## FeSi-type RuSi (P2₁3), at a pressure of 4.5 GPa
PET-OMat-S (machine-learned potential) results
remark: without LO-TO splitting
top zone-centre optical mode: 438 cm⁻¹

## C15 HfV2 (Fd-3m)
RPBE results
total DOS at the Fermi energy: 2.696 states/eV per atom

## BaGe₂Ni₂ (I4/mmm)
DFT (PBEsol) results
volume: 19.6 Å3/atom

## Ge₂InTaTe₈ (Cm), under uniaxial strain of +1.5% in the [010] direction
PBE+D3(BJ) results
average DOS within approximately ±0.4 eV of the Fermi level: 0.320 states/eV per atom
energy difference ΔE with respect to the unstrained lattice: 0.988 meV per atom
uniaxial normal stress (compression negative): 0.828 GPa

## PbO, sheet, +2% uniaxial strain along a shortest lattice vector
SevenNet-0+D3(BJ) (machine-learned potential) results
energy difference ΔE with respect to the unstrained lattice: 1.597 meV per atom
uniaxial stress as force per unit width (positive for tension): 0.780 N/m

## InSbSe3 (R3m), +1.5% biaxial strain in the (0001) plane, other dimensions held
rVV10 results
me*: 0.30 m0

## ordered AlP₀.₅As₀.₅ (R3m), under uniaxial strain of -1.5% in the [0001] direction
DFT (PBE) results
orientationally averaged effective hole mass (harmonic average): 0.284 m0
energy difference ΔE with respect to the unstrained lattice: 2.270 meV per atom
uniaxial normal stress (compression negative): -2.092 GPa

## AgO₃P (Fd3̄m)
DFT (PBE) results
density: 6.191 g/cc
average nearest-neighbor distance ⟨dNN⟩: 1.876 Å
a: 9.290 Å
average distance from the P site to its 6 nearest neighbors: 1.752 Å

## Cs2AgYF6 (Fm-3m), on the lattice of Cs2NaYF6
DFT-LDA results
lowest zone-centre optic mode frequency (negative when imaginary): -39.82 cm⁻¹
direction-averaged optical dielectric constant: 2.754
long-wavelength refractive index n∞ averaged over polarisation directions: 1.660
birefringence n∥ − n⊥ relative to the optic axis: 0.000

## Fe2InO4 (R-3m), -1.5% biaxial strain in the (0001) plane
DFT (PBEsol) results
a: 3.317 Å
unit-cell parameter c: 25.69 Å
density: 5.911 g/cc
average nearest-neighbor distance ⟨dNN⟩: 1.983 Å
shortest Fe nearest-neighbour distance: 1.926 Å
d_max from Fe to its first coordination shell: 2.234 Å
experiment: unstrained Fe2InO4 ((1,1)-type, R-3m): a = 3.33 Å

## Mn₂Ni₃Pd₃ (P4̄m2)
MACE-MPA-0 (machine-learned potential) results
B0: 157 GPa

## β-GeTe
HSEsol results
calculated minimum vertical band gap: 0.367 eV